According to HSEsol, Pb15GdPS15 [I4mm, no. 107] has a calculated bandgap of 0.69 eV.
At the DD-RSH-CAM with spin-orbit coupling level, Ba5SrMg2Si4O16 [P2, no. 3] shows a calculated bandgap of 8.40 eV.
At the HSE level, silver bismuth oxide (AgBi2O4) [P4/ncc, no. 130] shows a calculated bandgap of 1.78 eV.
According to HSEsol, AgIn26As26I [F-43m] has a calculated bandgap of 0.11 eV.
According to HSE, gold aluminum fluoride (AuAlF8) [C2/m, no. 12] has a calculated bandgap of 3.61 eV.
According to HSE, Li18Zr9AsN17 [P3m1] has a calculated bandgap of 2.28 eV.
According to HSE, lanthanum oxide (La2O3) [P2_1/m, no. 11] has a calculated bandgap of 4.78 eV. Experimentally, La2O3 (P-3m1) has a band gap of 6.0 eV.
According to HSE, HfP2S7 [P6_222, no. 180] has a calculated bandgap of 2.72 eV.
At the r2SCAN+rVV10 level, calcium magnesium sulfide (CaMgS2) [R-3m, no. 166] shows a calculated bandgap of 3.14 eV.
According to r²SCAN, Ra3(AsO4)2 [P-3, no. 147] has a calculated bandgap of 4.27 eV.
At the GW (G₀W₀@r2SCAN) level, Cd2Zn3Se3S2 [Cmc21] (start: r²SCAN) shows a calculated bandgap of 2.55 eV.
According to HSE, BaSmAlO4 [P212121] (remark: 4f levels left out) has a calculated bandgap of 5.83 eV.
According to HSE, Li2Ga2Ge2Si8Se3 [P-3m1, no. 164] has a calculated bandgap of 0.07 eV.
At the HSE level, Y11W12SiO48 [P1] shows a calculated bandgap of 1.24 eV.
According to r²SCAN, lead oxide (PbO2) [P-1, no. 2] (remark: without spin-orbit coupling) has a calculated bandgap of 0.00 eV. In the lab, PbO2 (β, P42/mnm) shows an optical gap of 1.7 eV.
According to HSE, β-InGaO3 has a calculated bandgap of 3.44 eV. When InGaO3 (C2/m) is measured, the band gap is 3.3 eV (β-Ga2O3 type, approximate).